DFT results

We ran ωB97M-V/SMD//B3LYP-D4 on the second intermediate in the aqueous cleavage of the B-O bond of B(OH)2-OSi(OH)3 (a cluster model of borosilicate glass) by water (4 further explicit waters, in pure water, associative path; at this point: adduct) and found that its B(central)–O(leaving) Wiberg index is 0.68, its IAO charge on the central B atom is 0.88 e and its q_IAO(leaving O) is -0.89 e.